Calculated properties

* ZrTa2N [P4/nmm], (001) surface: r2SCAN meta-GGA (remark: on (001), N next to Zr, H to N) energy of NH3's fragments side by side in r2SCAN -0.33 eV
* orthorhombic Ni₃(AsO₄)₂: r²SCAN+U shear modulus 76 GPa, Young's modulus 196 GPa
* Sr₄CdO₅ [R3̄m]: HSE06 hybrid DFT calculated least direct gap 3.88 eV
* PbSnTe₂ [R3̄m], interstitial chlorine atom: the study of a defect (r²SCAN+rVV10, against HSE06's band edges) defect's formation energy in mid-gap, under the growth that favours it 1.82 eV, interstitial's formation energy in mid-gap, from its element 0.08 eV
* ScMnGe [Pnma]: r2SCAN meta-GGA volume 17.4 Å³/atom
* MgBeSn₂As₄ [I4̄]: r2SCAN meta-GGA energy of formation -0.31 eV/atom
* pyrochlore Pr₂Sn₂O₇: r2SCAN meta-GGA bulk modulus 178 GPa
* ZnGaAsS [R3m]: G0W0@r²SCAN (with r²SCAN's spin-orbit coupling added) calculated least direct gap by G0W0 with spin-orbit coupling 2.11 eV, calculated excess of the least direct gap over the band gap by G0W0 with spin-orbit coupling 0.00 eV
* Ag₂CdSiS₄ [I4̄2m], temperature: 300, carriers: electrons, doping: 19: r2SCAN meta-GGA mobility of electrons at 300 K by AMSET along the second-best axis 159 cm²/(V s), share of polar phonons in the pure crystal's scattering of electrons at 300 K 90 %, rate at which polar phonons scatter electrons in the pure crystal at 300 K 45.5 per ps, mobility with 10¹⁹ electrons per cm³ at 300 K by AMSET 179 cm²/(V s), conductivity with 10¹⁹ electrons per cm³ at 300 K by AMSET 286 S/cm, peak power factor with electrons at 300 K by AMSET along the best axis 5.6 μW/(cm K²)
* Au3Sn4 [R-3m]: r²SCAN+rVV10 calculated band gap 0.00 eV
* SrCu₂GeS₄ (011̄2) surface [P3₂21]: r2SCAN meta-GGA adsorption energy of whole H2 in r2SCAN -0.11 eV
* LiCdAsO₄ [Pnma]: r²SCAN+rVV10 energy of formation -1.72 eV/atom
* CdBe₄Te₅ [I4̄m2]: r2SCAN meta-GGA electronic permittivity by r2SCAN 7.10
* Ag₂Al₂TeS₃ [C2]: the study of doping limits (r²SCAN, against HSE06's band edges) n-type doping limit below the conduction-band bottom 0.96 eV, p-type doping limit above the valence-band top 0.29 eV, higher doping limit 0.96 eV
* LaFe₂Al₂B (001) surface [P4/mmm]: r2SCAN meta-GGA (remark: on (001), C next to La, H to Al and La) energy of CH4's fragments side by side in r2SCAN -0.54 eV
* chalcopyrite BeSiN2 [I-42d]: r2SCAN meta-GGA bulk modulus 238 GPa
* CuGa [Pnma]: r2SCAN meta-GGA energy of formation -0.05 eV/atom
* YBiTe3 [R3m]: vdW-DF-cx density 6.77 g/cm³, energy above competing phases 31 meV/atom; vs measured: YBiTe3 (Bi2Te2S type, R-3m): density 6.78 g/cm³ (directly measured density)
* SnGe₇ (210) surface [P4̄3m]: r2SCAN meta-GGA surface energy 1.01 J/m2
* Ti₃Nb₂C₅ (101) surface [C2/m]: r2SCAN meta-GGA surface energy 1.63 J/m2
* Bi₂Sn₂Se₅ [P3̄m1]: r²SCAN+rVV10 net moment 0.00 μB/atom
* CuAs₂ [P2₁/c]: r2SCAN meta-GGA density 6.09 g/cm³, energy above competing phases 0 meV/atom, cohesive energy 3.21 eV/atom; vs measured: density 5.97 g/cm³ (paxite, calculated from X-ray cell)
* Ag₂BiCuSe₄ (001) surface [I4̄2m]: r²SCAN+rVV10 surface energy 0.42 J/m2
* NiSn(BO₃)₂ [R3̄], neutral missing nickel atom, Ni-rich: r²SCAN+U defect formation energy 6.73 eV